| formula | symmetry | system | functional | resistivity times mean free path, ρλ (in the basal plane) [10⁻¹⁶ Ω m²] | resistivity times mean free path, ρλ (along c) [10⁻¹⁶ Ω m²] |
|---|---|---|---|---|---|
| trigonal NbSiC$_{2}$ | P3m1 | - | GGA-PBE | 12.40 | 8.213 |
| tetragonal diplatinum silicide | - | at 10 GPa | GGA-PBE | 17.21 | 6.161 |
| L11 PtCu | R$\bar{3}$m | - | GGA-PBEsol | 6.521 | 14.54 |
| hexagonal ScP$_{2}$ | P6/mmm | - | GGA-PBEsol | 6.342 | 13.30 |